{"compound": "the gas-phase ligand exchange Ti(CH3)Cl3 + AlH(CH3)2 → TiHCl3 + Al(CH3)3", "method": "PW6B95-D3(BJ)//ωB97X-D3(BJ)", "remark": "not checked against measurements", "enthalpy of the singlet transition state for step 1 of 2 relative to the separated reactants at 298 K [kJ mol⁻¹]": -16.2}
{"compound": "diamond cubic Si", "space_group": "Fd-3m", "system": "Au on Si's site next to Bi on Si's site, charge -1, spin 1/2, about C1 symmetry, nucleus: Si with 3 Si at 2.32 to 2.36 Å and 1 Au at 2.38 Å, with the most spin", "method": "HSE06", "local spin population from Voronoi analysis [electrons]": 0.205, "net s-electron spin within the atom's projector augmented-wave sphere [electrons]": 0.013, "local p-channel spin population (PAW-sphere projection) [electrons]": 0.077, "d contribution to the site's PAW-sphere spin magnetisation [electrons]": 0.001}
{"compound": "reaction Al(EtCp)Cl* → Al(EtCp)* + Cl* on Al/Ru-terminated RuAl(110)", "method": "harmonic transition-state theory on RPBE//rev-vdW-DF2", "remark": "an adsorbate's ring lies on the surface, and has nearly left its metal", "log10(k1/s⁻¹), forward step, T = 200 °C": 5.1, "log10(k1/s⁻¹), forward step, T = 300 °C": 6.4, "log10(k1/s⁻¹), forward step, T = 400 °C": 7.3}
{"compound": "hydrogen interstitial (H_i) in amorphous In-Sn oxide with In:Sn = 5:1", "system": "charge +1 (hydroxyl), O–Sn bond length 2.14 Å, O–In 2.23 and 2.59 Å, H to next O 1.64 Å", "method": "r2SCAN", "remark": "a learned potential made the glass; this method's wavenumbers just missed their lab check", "harmonic wavenumber of the O–H stretching mode [cm-1]": 3175, "length of the O–H bond [angstrom]": 0.989, "net atomic charge of H from Bader analysis [e]": 0.59}
{"compound": "low-density amorphous InGaZnO₄ (5.53 g/cm³)", "system": "In atom (neighbours O at 2.08, 2.10 and 2.24 Å; H at 1.68 Å; nearest metal In at 3.37 Å; 1.68 Å from the defect) at an O vacancy with one H 2.4 Å away (charge 0; as H on metal; the missing O was bonded to 2 In and 1 Zn; the metals nearest to the vacant site are In at 1.9 Å, In at 2.3 Å, Zn at 2.4 Å, In at 3.2 Å and Zn at 3.3 Å)", "method": "LAK on r2SCAN geometries", "remark": "not checked against measurements; a learned potential made the glass; the isotropic part lacks core polarization; this form is never the stable one in HSE06", "¹¹⁵In isotropic hyperfine coupling constant [MHz]": -235, "¹¹⁵In A-tensor principal value (smallest by absolute value) [MHz]": -221, "principal ¹¹⁵In hyperfine coupling constant of intermediate magnitude [MHz]": -239, "largest-magnitude principal value of the ¹¹⁵In hyperfine tensor [MHz]": -245}
{"compound": "bare Ru(0001)", "system": "band of the rock of CH3 bonded to three Ru (6 modes per cell) at the reacting site after the step AlMe2* → AlMe* + Me* (earlier: AlMe3 monomer dissociates at its bond to Me), 1.0 nm² cell", "method": "r2SCAN+rVV10", "remark": "such values missed their lab check in r2SCAN+rVV10; one Me had left the Al atom beforehand, which the equation doesn't show; the product may have lower forms", "min. harmonic freq. in the band [cm-1]": 430, "harmonic wavenumber of the highest mode in the band [cm-1]": 481}
{"compound": "monoclinic HfO₂", "system": "H–S complex (Hᵢ–S_O), 3-fold Hf-coordinated O site, mean distance 2.08 Å, total magnetic moment 0 μB for q = +1 and 1 μB for q = 0", "method": "r2SCAN", "remark": "one charge is never the lowest (negative U)", "mass-weighted displacement ΔQ between charge states +1 and 0 [amu^½ Å]": 2.03, "maximum displacement of any atom between the q = +1 and q = 0 geometries [angstrom]": 0.17}
{"compound": "bare (110)-oriented surface of rutile-structured TiO₂", "system": "surface Ti atom (bonded to 5 O, and to N of the adsorbate; 0.9 Å below the adsorbate-free surface's top heavy atom) beside reacted Hf(NMe2)4 (split into C6H18HfN3 (on O and Ti) and C2H6N (on Ti)), at a coverage of 0.87/nm²", "method": "HSE06 ΔSCF on r2SCAN+rVV10 geometries", "remark": "its lab check passed, but had no case like this; its calibration, in a metal, may not carry over; other products may be lower; less sure, as electrons probably drifted into a level that the hole pulls down; less sure for a transition metal in a compound", "Ti 2p3/2 binding energy (referenced to the vacuum level of the adsorbate-free surface, calibrated to one measured line) [eV]": 463.57}
{"compound": "Q³ α-cristobalite SiO₂(101) surface (4.9 SiOH nm⁻²)", "system": "band of the O-H stretch of hydrogen-bonded OH bonded to Si (one mode per cell) at the reacting site after the step O-HfCl(OH)2* + H2O → O-Hf(OH)3* + HCl (earlier: HfCl4 binds at O-H and loses Cl as HCl, then H2O replaces the grafted group's Cl with OH, releasing HCl (twice)), cell area 1.6 nm²", "method": "rev-vdW-DF2", "remark": "such values missed their lab check in r2SCAN+rVV10; the product may have lower forms", "ν̃_harm [cm-1]": 3199}
{"compound": "dangling bond of As3≡Ga• type near the In₀.₅Ga₀.₅As(110)/Al₂O₃ interface", "system": "1.2 Å into the In0.5Ga0.5As from interface 1, the upper (110) face of In0.5Ga0.5As against Al2O3, total charge 0, reaction: Ga-H + H′2 → Ga-H′ + HH′", "method": "r2SCAN+rVV10", "remark": "one path at one site in one model; not checked against measurements", "forward activation energy [eV]": 0.72, "reverse energy barrier [eV]": 1.20, "reaction energy, ΔE [eV]": -0.48}
{"compound": "AlN", "system": "Sc–Mg complex (ScAl–MgAl), charge 0, spin 1/2, about Cs symmetry, nucleus: Al with 4 N at 1.87 to 1.91 Å, 1.91 Å from the atom with the most spin, mean of 2 alike", "method": "HSE06", "remark": "the isotropic part lacks core polarization", "aluminum-27 A-tensor principal value closest to zero [MHz]": -23.2, "aluminum-27 A-tensor principal value ranked second by magnitude [MHz]": -26.2, "aluminum-27 A-tensor principal value with the largest magnitude [MHz]": -27.2}
{"compound": "Ti–O bond cleavage in Ti(OH)₃-OTi(OH)₃ (a cluster model of TiO₂) by HF₂⁻ in aqueous solution", "system": "3 added explicit waters, c(etchant) = 1 mol/L, via initial addition of the new group to the metal", "method": "ωB97M-V/C-PCM//B3LYP-D4", "remark": "this method missed its lab check; includes the metal's uptake of water; the metal may hold too few waters; forms with a further bridge, which can be much lower, were left out", "Gibbs free energy of the product complex relative to the separated reactants at 25 °C [kJ mol⁻¹]": -32.4}
{"compound": "pristine (001) facet of C54-type TiSi₂", "system": "surface Ti atom (bonded to 8 Si, and to Cl and P of the adsorbate; 0.1 Å above the adsorbate-free surface's top heavy atom) beside reacted PCl3 (split into P (on Si and Ti) and 3 × Cl (on Ti)), at a coverage of 0.64/nm²", "method": "RPBE ΔSCF on r2SCAN+rVV10 geometries", "remark": "its lab check passed, but had no case like this; the thin slab distorts; the surface is metastable, as it has a lower form; other products may be lower", "XPS chemical shift of Ti 2p3/2 from the substrate component [eV]": 0.90}
{"compound": "Mo(110) with half a monolayer of O adsorbed at three-fold hollows in a (2×1) pattern", "system": "C atom (in C6H14N; bonded to 3 H and C; one of 4 alike) of the adsorbed product of the step SiH3(NiPr2) → SiH3* + NiPr2*, at a coverage of 0.89/nm²", "method": "RPBE ΔSCF on r2SCAN+rVV10 geometries", "remark": "not checked against measurements; the product may have lower forms", "C 1s CLS (reference: C bonded to 3 H and C in SiH₃(NiPr₂) gas, adsorbate-free surface WF added) [eV]": -1.03}
{"compound": "Ti", "space_group": "P6₃/mmc", "system": "substitutional Sn on the Ti site at the maximum of the generalized stacking fault energy (GSFE) curve for 1/3[1̄21̄0] slip on the (101̄0) plane", "method": "PBEsol on r2SCAN geometries", "remark": "not checked against measurements", "E_seg at the site nearest the fault plane, negative for binding [eV]": 0.001, "minimum segregation energy among sites near the fault, negative if attractive [eV]": -0.195}
{"compound": "alpha-Al₂O₃", "system": "Zn–C complex (ZnAl–CAl), charge +1, C1 symmetry, local vibrational mode: the highest of 3, mainly a stretch of O-C", "method": "HSE06 at r2SCAN's lattice", "remark": "its lab check passed, but had no case like this", "ν_harm [cm-1]": 1487}
{"compound": "initially bare Ir(100), after adsorbing 10.2 N per nm²", "system": "1.18 nm² cell", "method": "r2SCAN+rVV10", "remark": "a rebuilt layer, which a real surface needn't reach; from a provisional projection", "initial-state average ICOHP of the back bonds to Ir left unbroken, for surface Ir that gains 2 added N neighbors [eV]": -1.62, "average back-bond ICOHP to Ir after surface modification (unbroken bonds, surface Ir with 2 added N) [eV]": -1.25}
{"compound": "4H-SiC(0001), with one OH on each top Si atom", "system": "ordered monolayer of the aminosilane C6H17NSi (O-H* + R-SiMe2(NMe2) → O-SiMe2R* + HNMe2, R = ethyl)", "method": "r2SCAN+rVV10 on rev-vdW-DF2 geometries", "remark": "this kind of calculation missed its lab check; on the hexagonally stacked one of this polytype's two terraces", "SAM packing density with the lowest energy per adsorbate (2.04 vs 2.44 vs 3.05) [molecules/nm²]": 2.04}
{"compound": "MgO", "space_group": "Fm-3m", "system": "N on O's site, net spin 1 μB at charge 0 and 0 μB at charge -1", "method": "DD-r2SCAN + one-dimensional multiphonon theory with HSE06 coupling", "remark": "the carrier changes its orbital on the way; from an extrapolated curve; other routes probably dominate; such values missed their lab check badly, and real capture can be far faster", "direct non-radiative multiphonon capture cross-section for holes at 300 K, defect initially in charge state -1 [cm²]": 4.1e-21}
{"compound": "zinc blende AlN with Li on 4.17% of the cation sites and Si on 8.33% of the cation sites", "system": "stress-free, one quasi-random Al42Si4Li2N48 cell", "method": "PBEsol", "remark": "not checked against measurements", "E − Ewz [meV per formula unit]": 70.7}
{"compound": "isolated SnO₂(100) slab of 2 cation planes built from the α-PbO₂-like Pbcn phase", "system": "orientation given in the axes of a 4.7 × 5.7 × 5.2 Å cell, both faces clean", "method": "r2SCAN+rVV10", "remark": "not checked against measurements", "longitudinal surface stress along the 5.23 Å edge of the surface cell (negative if compressive) [N/m]": -3.19, "surface stress perpendicular to the 5.23 Å cell edge (tensile positive) [N/m]": -1.08, "shear surface stress abs(f12) (axis 1 along the 5.23 Å lattice vector) [N/m]": 0.00}
{"compound": "gas-phase reaction Ru(EtCp)(dmpd) + Si(NH2)4 → Ru(dmpd)(NH2) + Si(NH2)3(cyclo[C(CH2CH3)CHCHCHCH])", "system": "second reactant: a molecular model of an amino group; surface modeled: silicon nitride; dmpd: 2,4-dimethylpentadienyl", "method": "r2SCAN-D4//ωB97X-D3(BJ)", "remark": "not checked against measurements; another of the model's groups binds in the highest saddle, which may lie too low; a lower saddle may exist", "enthalpy of the singlet transition state for step 1 of 2 relative to the separated reactants at 298 K [kJ mol⁻¹]": 171.7}
{"compound": "hydroxylated wz-ZnO(0001) (5.6 μ-OH nm⁻²)", "system": "O atom (bonded to C, and to Zn of the surface; accepting an H bond from O) of intact adsorbed HCOOH, at a coverage of 0.92/nm²", "method": "HSE06 ΔSCF on r2SCAN+rVV10 geometries", "remark": "the slab has an unscreened polarization field; the slab's own field lowers the top's lines by roughly 0.2 eV against the substrate's; at best metastable, as a reacted form is lower; a bond of the surface opens", "O 1s binding energy (referenced to the vacuum level of the adsorbate-free surface, calibrated to one measured line) [eV]": 534.28, "XPS chemical shift of O 1s from the substrate component [eV]": 1.16}
{"compound": "amorphous phase of In-Ga-Zn-O with 1:4:1 cation stoichiometry", "system": "Ga atom (neighbours O at 1.84, 1.84, 1.85 and 1.86 Å; nearest metal Zn at 3.02 Å; 2.39 Å from the defect) at interstitial H (charge +1; as a hydroxyl; nearest metals Ga at 2.4 Å, Zn at 2.5 Å, Ga at 3.1 Å, Ga at 3.2 Å and Ga at 3.3 Å)", "method": "LAK on r2SCAN geometries", "remark": "such values missed their lab check; a learned potential made the glass; includes a lasting rearrangement of the glass", "NQCC C_Q for Ga-71 [MHz]": 10.4, "quadrupolar asymmetry parameter ηQ": 0.64}
{"compound": "NbSi2", "space_group": "P6222", "system": "Mn migration by the vacancy mechanism, on Nb's site, paired with a vacancy of Nb", "method": "RPBE on r2SCAN geometries", "local magnetic moment on Mn in the transition state [Bohr magnetons]": 1.78}
{"compound": "β-Ga₂O₃", "system": "W-on-Ga substitution (WGa), octahedral Ga site, charge state +2, 1 unpaired electron, no phonon–free-carrier scattering, 1×10²⁰ cm⁻³, direction-averaged", "method": "PBEsol (partly with r2SCAN force constants) + T-matrix and Boltzmann transport", "remark": "the same calculation in r2SCAN missed its lab check on dopants that give free carriers; the defect's scattering is probably a little low; leaves out scattering by the defect's spin or reorientation", "kL (T = 300 K, boundary scattering length 20 nm) [W/m·K]": 4.92, "kL (T = 300 K, boundary scattering length 100 nm) [W/m·K]": 7.41, "kL (T = 300 K, boundary scattering length 1000 nm) [W/m·K]": 10.8}
{"compound": "amorphous indium zinc oxide with an atomic In:Zn ratio of 2:1", "system": "O atom (bonded to 3 In; 3.35 Å from the defect) at an O vacancy holding two H (charge 0; as two H on metals; the missing O was bonded to 4 In; nearest metals In at 1.7 Å, In at 2.4 Å, In at 2.4 Å, In at 2.8 Å and Zn at 3.7 Å)", "method": "r2SCAN", "remark": "not checked against measurements; a learned potential made the glass; includes a lasting rearrangement of the glass; with the core hole its sign may differ", "initial-state O 1s binding energy relative to the average for oxygen in the defect-free film [eV]": 0.14, "O 1s binding energy shift without final-state effects, relative to the same atom in the absence of the defect [eV]": 0.41}
{"compound": "B on Si's site with added H near the interface of nitrided SiO2 on 4H-SiC(11-20)", "system": "1.9 Å into the 4H-SiC from interface 1", "method": "HSE06", "remark": "one site in one model; this method missed its lab check", "isotropic hyperfine constant a_iso for C1̄3 on the atom carrying the most spin, charge state +1 [MHz]": 90.9}
{"compound": "a-Hf₀.₅Zr₀.₅O₂/a-SiO₂ stack", "system": "O atom (bonded to 3 Zr at 2.00 to 2.22 Å; 2.2 Å from the defect's centre; 5.2 Å into the amorphous Hf0.5Zr0.5O2 from the interface) at an O vacancy (charge -2; 5.6 Å into the amorphous Hf0.5Zr0.5O2 from the interface) in a stack", "method": "r2SCAN ΔSCF on HSE06 geometries", "remark": "atoms' shifts narrowly missed their lab check; one small model of the interface; includes a wider rearrangement of the stack", "O 1s binding energy shift relative to the average inside the defect-free amorphous Hf₀.₅Zr₀.₅O₂ [eV]": -0.60}
{"compound": "amorphous phase of In-Ga-Zn-O with 2:3:1 cation stoichiometry", "system": "In atom (neighbours O at 2.16, 2.17, 2.18, 2.20, 2.22 and 2.28 Å; nearest metal Ga at 3.24 Å; 5.4 Å from the defect) at an O vacancy holding one H (charge 0; as H on metal; the missing O was bonded to 2 In and 2 Ga; nearest metals Ga at 2.0 Å, Ga at 2.0 Å, In at 2.5 Å, In at 2.5 Å and In at 3.5 Å)", "method": "HSE06 on r2SCAN geometries", "remark": "not checked against measurements; a learned potential made the glass; this method's Ga and In couplings were 30 to 70% too small in two measured radicals; the isotropic part lacks core polarization; this form is never the stable one in HSE06", "¹¹⁵In isotropic hyperfine coupling constant [MHz]": 92.0, "¹¹⁵In A-tensor principal value (smallest by absolute value) [MHz]": 88.0, "principal ¹¹⁵In hyperfine coupling constant of intermediate magnitude [MHz]": 89.0, "largest-magnitude principal value of the ¹¹⁵In hyperfine tensor [MHz]": 98.0}
{"compound": "amorphous gallium zinc oxide with an atomic Ga:Zn ratio of 2:1", "system": "O atom (neighbours Ga at 1.87 Å (which has 4 O), Ga at 1.94 Å (3 O), Zn at 1.94 Å (3 O); 2.87 Å from the defect) at an O vacancy (charge +1; the missing O was bonded to 2 Ga and 1 Zn; nearest metals Ga at 1.9 Å, Zn at 2.5 Å, Zn at 2.9 Å, Ga at 3.2 Å and Ga at 3.5 Å)", "method": "LAK on r2SCAN geometries", "remark": "not checked against measurements; a learned potential made the glass; this form is never the stable one in HSE06", "¹⁷O isotropic hyperfine coupling constant [MHz]": -151, "¹⁷O hyperfine coupling Axx (smallest-magnitude principal value) [MHz]": -141, "principal ¹⁷O hyperfine coupling constant of intermediate magnitude [MHz]": -142, "¹⁷O hyperfine coupling Azz (largest-magnitude principal value) [MHz]": -171}
{"compound": "Langmuir–Hinshelwood step Al(CH₃)(a) + H(a) → Al(a) + CH₄(a) on the Al-terminated (101̄1) face of Ni₂Al₃", "method": "optB88-vdW//rev-vdW-DF2", "remark": "the same calculation in rev-vdW-DF2 missed its lab check", "activation barrier from reactants adsorbed at infinite separation [eV]": 1.93}